Computed values

monoclinic HfO₂ (P2₁/c), niobium–silicon defect pair (NbHf–SiHf), N↑ − N↓ equivalent to 1 μB at q = 0 and 2 μB at q = -1, higher-lying local minimum at q = 0 by HISS (remark: the host also self-traps holes; such values missed their lab check) → 0 K emission peak width (FWHM) for capture of a VBM hole by the -1 charge state 0.57 eV
HfZrO4 (Pc), C on O's site, on the O site with 2 Hf + 2 Zr neighbours at a mean 2.19 Å, net spin 1 μB at charge +3 and 0 μB at charge +2 by DFT-HSE06 (remark: it has rearranged away from the named sites; such values missed their lab check) → luminescence band width at 0 K for capture of an electron by the defect with charge +3 0.49 eV
zinc-blende SiC, iridium on the silicon site (IrSi), total magnetic moment 0 μB for q = +1 and 1 μB for q = 0 by DD-r2SCAN (remark: such values missed their lab check) → 0 K emission peak width (FWHM) for capture of a VBM hole by the 0 charge state 0.36 eV
Si, selenium–fluorine defect pair (Se_Si–Fᵢ), total magnetic moment 0 μB for q = +1 and 1 μB for q = 0 by DFT-HSE06 (remark: it has rearranged away from the named sites; depends on the cell's size; such values missed their lab check) → 0 K emission peak width (FWHM) for capture of a VBM hole by the 0 charge state 0.05 eV
cubic diamond (C), substitutional sulfur atom (SC), total magnetic moment 0 μB for q = +2 and 1 μB for q = +1 by HISS (remark: such values missed their lab check) → luminescence band width at 0 K for capture of an electron by the defect with charge +2 0.37 eV, 0 K emission peak width (FWHM) for capture of a VBM hole by the +1 charge state 0.49 eV
sapphire (Al2O3), Bi at the Al position, spin-polarized, total moment 1 μB at charge state +1 and 0 μB at charge state 0 by DFT-HSE06 (remark: such values missed their lab check) → luminescence band width at 0 K for capture of an electron by the defect with charge +1 0.66 eV, 0 K emission peak width (FWHM) for capture of a VBM hole by the 0 charge state 0.61 eV
monoclinic Ga₂O₃, magnesium–vacancy defect pair (MgGa–VGa), occupying the Ga(4 O, mean 1.84 Å) and Ga(6 O, mean 2.00 Å) sites, net magnetization 1 μB in charge state +1 and 2 μB in charge state 0, metastable configuration in charge states +1 and 0 by DD-r2SCAN (remark: the same atoms are lower as another defect; may be a broken-symmetry spin state; one charge is never the lowest (negative U); the pair isn't bound at some charges; such values missed their lab check) → luminescence band width at 0 K for capture of an electron by the defect with charge +1 0.57 eV
AlN (aluminum nitride), magnesium–vacancy defect pair (MgAl–VAl), total magnetic moment 2 μB for q = -2 and 1 μB for q = -3 by DD-r2SCAN (remark: the pair isn't bound at some charges; such values missed their lab check) → luminescence band width at 0 K for capture of an electron by the defect with charge -2 0.58 eV, 0 K emission peak width (FWHM) for capture of a VBM hole by the -3 charge state 0.53 eV
GaN (gallium nitride), calcium–phosphorus defect pair (CaGa–PN), N↑ − N↓ equivalent to 1 μB at q = +2 and 0 μB at q = +1, higher-lying local minimum at q = +1 by HISS (remark: it has rearranged away from the named sites; one charge is never the lowest (negative U); such values missed their lab check) → luminescence band width at 0 K for capture of an electron by the defect with charge +2 0.42 eV
anatase TiO2 (I41/amd), Fe on Ti's site, net spin 3 μB at charge +1 and 4 μB at charge 0 by DFT-HSE06 (remark: the same atoms are lower as another defect; such values missed their lab check) → luminescence band width at 0 K for capture of an electron by the defect with charge +1 0.67 eV
GaP (gallium phosphide), copper on the gallium site (CuGa), total magnetic moment 2 μB for q = 0 and 1 μB for q = -1 by DFT-HSE06 (remark: such values missed their lab check) → 0 K emission peak width (FWHM) for capture of a VBM hole by the -1 charge state 0.11 eV
zinc-blende SiGe, antimony–vacancy defect pair (SbSi–VSi), atomically ordered alloy, net magnetization 1 μB/cell (q = 0), 2 μB/cell (q = -1) by HISS (remark: the same atoms are lower as another defect; the spin is unsure; such values missed their lab check) → luminescence band width at 0 K for capture of an electron by the defect with charge 0 0.09 eV
argutite (GeO₂), iridium on the germanium site (IrGe), total magnetic moment 1 μB for q = 0 and 0 μB for q = -1 by DFT-r2SCAN (remark: such values missed their lab check) → 0 K emission peak width (FWHM) for capture of a VBM hole by the -1 charge state 0.56 eV
GaAs (gallium arsenide), oxygen on the arsenic site (OAs), total magnetic moment 0 μB for q = +1 and 1 μB for q = 0 by DD-r2SCAN (remark: one charge is never the lowest (negative U); such values missed their lab check) → 0 K emission peak width (FWHM) for capture of a VBM hole by the 0 charge state 0.18 eV
monoclinic ZrO2 (P21/c), Cu on Zr's site, net spin 2 μB at charge +1 and 1 μB at charge 0 by HISS (remark: the same atoms are lower as another defect; such values missed their lab check) → luminescence band width at 0 K for capture of an electron by the defect with charge +1 0.51 eV
beta-Si3N4 (P63/m), Si on N's site next to interstitial H, on the N site with 3 Si neighbours at a mean 1.74 Å, net spin 1 μB at charge -1 and 0 μB at charge -2, in a metastable form at charge -2 by DFT-r2SCAN (remark: one charge is never the lowest (negative U); the pair isn't bound at some charges; such values missed their lab check) → 0 K emission peak width (FWHM) for capture of a VBM hole by the -2 charge state 0.53 eV
bixbyite In₂O₃, silver on the indium site (AgIn), indium site having 6 oxygen neighbours, mean distance 2.18 Å, excess of spin-up over spin-down worth 1 μB at charge +1 and 0 μB at charge 0, charge 0 relaxed to a metastable form by DFT-HSE06 (remark: a lower electronic state was found; such values missed their lab check) → luminescence band width at 0 K for capture of an electron by the defect with charge +1 0.48 eV